Simulation summary

## trigonal ordered Mg0.5Zn0.5O (space group #156), +2% biaxial strain in the (0001) plane
GW (G0W0@PBE) results
calculated Eg: 3.34 eV
measured: Mg0.5Zn0.5O (alloy): band gap = 4.5 eV (film, metastable solid solution)